First-principles data

Task: estimate the HISS+SOC result for Ag2I4Zn in I-4.
Answer: theoretical lowest direct bandgap 3.257 eV, harmonic mean of the directional hole effective masses 0.502 mₑ, G_VRH 6.61 GPa, E_VRH 17.03 GPa, C11 20.73 GPa and C12 13.30 GPa

Q: What does DFT (LDA) give for Pb3Zr2TiO9 in P3m1?
A: The theoretical lowest direct bandgap is 2.804 eV.

Q: What does WC give for Cs2Li3I5 in C2/m (at 2 GPa)?
A: The theoretical lowest direct bandgap is 4.009 eV.

Q: What does PBE0 give for GeLiOsV in F-43m (keeping the LiVOsSi lattice)?
A: The theoretical lowest direct bandgap is 2.275 eV.

Q: What does DFT (PBEsol) give for IrPSb in P21/c (+1.5% biaxial strain parallel to (001))?
A: The theoretical lowest direct bandgap is 0.937 eV.

Q: What does r2SCAN0 give for antiperovskite Ca3OSn in Pm-3m (-4.5% axial strain in the [111] direction)?
A: The theoretical lowest direct bandgap is 1.165 eV, the elastic strain energy is 21.09 meV per atom and the axial stress under uniaxial loading (tensile positive) is -6.557 GPa.

Task: estimate the rVV10 result for Sr2TeI2 in P-3m1 (+1% biaxial strain in the (0001) plane).
Answer: theoretical lowest direct bandgap 3.087 eV

Task: estimate the hybrid DFT (HSE06) result for CO3Sr in R3m (-1% axial strain in the [1-100] direction).
Answer: theoretical lowest direct bandgap 6.451 eV, elastic strain energy 0.480 meV per atom and axial stress under uniaxial loading (tensile positive) -1.170 GPa

Task: estimate the RS-DDH result for Ga2PoS4 in I4/m (+3.6% biaxial strain parallel to (001)).
Answer: theoretical lowest direct bandgap 2.887 eV

Q: What does hybrid DFT (HSE06) give for thortveitite (O7Sc2Si2)?
A: The theoretical lowest direct bandgap is 6.564 eV.

Q: What does hybrid DFT (HSE06) give for Ag3As2O8Sc in C2/m (under 2 GPa pressure)?
A: The theoretical lowest direct bandgap is 2.926 eV.

Q: What does DD-PBE0 give for BaS2 in I4/mcm?
A: The theoretical lowest direct bandgap is 2.959 eV.

Task: estimate the DSH result for HfO4Zr in Cmmm.
Answer: theoretical lowest direct bandgap 6.255 eV

Task: estimate the GLLB-SC result for MgS2SeZn2 in Imm2.
Answer: theoretical lowest direct bandgap 3.720 eV

Task: estimate the GW (G0W0@HSE06) result for chalcopyrite CdP2Si.
Answer: theoretical lowest direct bandgap 2.050 eV
In experiments on it, the smallest direct gap is 2.71 eV (chalcopyrite, 90 K, thermoreflectance).

Task: estimate the DFT (r2SCAN) result for AsB3N2 in I-4m2.
Answer: theoretical lowest direct bandgap 1.409 eV

Q: What does GW (G0W0@r2SCAN) give for F2Se2Sr2Zn in P-4m2 (keeping the Sr2ZnTe2F2 lattice)?
A: The theoretical lowest direct bandgap is 3.013 eV.

Task: estimate the HSE06+D3(BJ) result for In3GaSe2S2 in R3m (+3% uniaxial strain along [11-20], other dimensions held).
Answer: theoretical lowest direct bandgap 1.234 eV, elastic strain energy 5.998 meV per atom and axial stress under uniaxial loading (tensile positive) 2.439 GPa

Q: What does vdW-DF-C09 give for layered LiO2Rh?
A: The theoretical lowest direct bandgap is 1.391 eV.

Task: estimate the TPSSh result for Au2C2N2OS in Pm (+2% biaxial strain parallel to (001)).
Answer: theoretical lowest direct bandgap 3.087 eV

Task: estimate the HSE06+D3(BJ) result for S2Se4SiSn2 in P3m1 (keeping the Sn2GeS2Se4 lattice).
Answer: theoretical lowest direct bandgap 1.482 eV

Q: What does hybrid DFT (HSE06) give for MgHgTe2 in P-4m2 (-1% biaxial strain in the (001) plane)?
A: The theoretical lowest direct bandgap is 1.373 eV, the elastic strain energy is 0.908 meV per atom and the average in-plane stress (σxx + σyy)/2 (tensile > 0) is -0.423 GPa.

Task: estimate the QSGW result for AlGaS2Se in Cm.
Answer: theoretical lowest direct bandgap 4.041 eV

Task: estimate the HLE17 result for MgCdZn3O5 in Imm2.
Answer: theoretical lowest direct bandgap 2.062 eV